DFT results

r²SCAN+rVV10 run on C26H24N2O10S2Zn in P-1 finished: avg. Bader charge (N) = -1.32 e, avg. Bader charge (H) = 0.15 e, avg. Bader charge (Zn) = 1.39 e, avg. Bader charge (C) = 0.31 e, avg. Bader charge (O) = -1.27 e, avg. Bader charge (S) = 1.24 e
r2SCAN run on Li3CuAl2O6 in C2/m finished: avg. spin mag. moment per Cu (own + induced) = 2 μ_B
r²SCAN+U run on Cr2MnO6Zn in R3 finished: effective valence band density of states (300 K) = 1.6e+21 per cm³, ΔE to next VB (same spin) = 0.00 eV, energy distance to the opposite-spin VBM = 1.13 eV
r2SCAN run on As2Ba2Mg2O in C2/m finished: Mg quadrupolar coupling magnitude = 6.75 MHz, maximum magnesium nuclear quadrupole resonance (NQR) frequency = 1.90 MHz, Vzz at the As nucleus = 1.55 ×10²¹ V/m², EFG asymmetry parameter η at the As site = 0.86, As quadrupolar coupling magnitude = 11.6 MHz, maximum arsenic nuclear quadrupole resonance (NQR) frequency = 6.50 MHz
r2SCAN run on Sr2NiCuSn4 in Amm2 finished: bulk elastic modulus = 59 GPa
r2SCAN run on Ir2Nb3Ta3 in Pmm2 finished: elastic modulus c11 = 482 GPa, elastic modulus c12 = 127 GPa, elastic modulus c13 = 132 GPa, elastic modulus c22 = 491 GPa, elastic modulus c23 = 122 GPa, elastic modulus c33 = 486 GPa
r²SCAN+rVV10 run on cubic antiperovskite AsBa3N finished: V/N = 31 Å^3/atom
r²SCAN+rVV10 run on Cs2Na2Te4Ti in C222 finished: electron density-of-states effective mass = 9.0 m_e, effective density of states in the conduction band at 300 K = 6.7e+20 per cm³, ΔE to next CB = 0.01 eV, hole effective mass = 0.97 m_e, hole DOS mass mdh = 0.94 m_e, effective valence band density of states (300 K) = 2.3e+19 per cm³
r2SCAN run on Ge2SnSr2 in P4/mbm finished: Vzz at the Ge nucleus = -11.2 ×10²¹ V/m², EFG asymmetry parameter η at the Ge site = 0.55, Ge quadrupolar coupling magnitude = 53.3 MHz, maximum germanium nuclear quadrupole resonance (NQR) frequency = 8.66 MHz
r2SCAN run on Au4Ba2InZn3 in P-4m2 finished: small-sphere absorption in water over the 400–700 nm range = 21 μm²/μm³, small-sphere absorption in water over the 700–1350 nm range = 4.8 μm²/μm³
r²SCAN+U run on CaBiPuO6 in P-31c finished: E_above_hull = 147 meV atom⁻¹, mass per unit volume = 7.14 g/cm^3
r2SCAN run on Nb2Ni2Rh in P4/mbm finished: optical dielectric constant (real part, 633 nm) = 15, imaginary part of the dielectric function at 633 nm = 24
r2SCAN run on CoGa4Ir3Y2 in P-4m2 (remark: metallic, and in good metals electrons carry most of the heat) finished: B/G = 4.61, longitudinal elastic wave velocity (vl) = 4.20 km/s, transverse sound velocity = 1.72 km/s, Debye sound velocity vD = 1.95 km/s, T_Debye = 224 K, minimal lattice thermal conductivity (k_min) = 0.63 W/mK
r²SCAN+rVV10 run on CaI6Pb2 in R-3m finished: electron effective mass m* = 0.42 m_e
r²SCAN+rVV10 shifted to the HSE06 gap run on HgKLiTe2 in I-4m2 finished: static refractive index n(0) = 2.70, high-frequency dielectric constant ε∞ = 7.28, refractive index n (λ = 589 nm) = 3.16, long-wavelength Δn = 0.160, optical birefringence at 589 nm = 0.023, energy at which direct absorption first reaches 1 per micrometre = 1.42 eV
r2SCAN run on AgAl2AuSr in Imm2 finished: elastic modulus c44 = 32.4 GPa, elastic modulus c55 = 17.3 GPa, elastic modulus c66 = 15.8 GPa
r2SCAN run on Ba2InRh2 in Immm finished: avg. Bader charge (Ba) = 1.09 e, avg. Bader charge (Rh) = -1.07 e, avg. Bader charge (In) = -0.05 e
r2SCAN run on BaMoN4Zr in P21/m finished: elastic modulus c44 = 10.8 GPa, elastic modulus c55 = 27.6 GPa, elastic modulus c66 = 13.3 GPa, elastic modulus c15 = -20.3 GPa, elastic modulus c25 = -5.0 GPa, elastic modulus c35 = -13.7 GPa
r2SCAN run on MgAg2Sb in I4/mmm, 121Sb Mössbauer spectrum finished: isomeric shift of Sb referred to InSb = -1.11 mm/s, signed quadrupole coupling constant (QCC) of Sb = -12.81 mm/s, Vzz at the Sb nucleus = 29.2 ×10²¹ V/m², EFG asymmetry parameter η at the Sb site = 0.00
r2SCAN run on La2Ni12P7 in P-6 finished: barycentre of the filled part of the P 3p band referenced to the Fermi energy = -5.08 eV
r²SCAN + spin-orbit coupling run on C3H9AlCl2OSi in P21/c finished: spin-splitting energy ΔE (VB) = 0.00 meV, k-linear spin-splitting coefficient of the valence band = 0.00 eV Å, SOC-induced conduction-band spin splitting = 0.00 meV, CB spin-splitting coefficient α = 0.00 eV Å
r²SCAN+rVV10 run on Ba2S4Sn in P21/c finished: average volume of barium atoms by Bader partitioning = 27.2 Å³, average volume of tin atoms by Bader partitioning = 17.8 Å³, average volume of sulfur atoms by Bader partitioning = 32.1 Å³
r2SCAN run on Ho3Ni6Si2 in Im-3m finished: interband ε2 at 3 eV = 11, interband ε2 at 5 eV = 7.7
r2SCAN run on Ca3Be2(HPO4)2(PO4)2·4H2O in P21/c finished: first-neighbor distance r(H–O) = 0.98 Å, first-neighbor distance r(P–O) = 1.52 Å, first-neighbor distance r(Be–O) = 1.59 Å, first-neighbor distance r(Ca–O) = 2.28 Å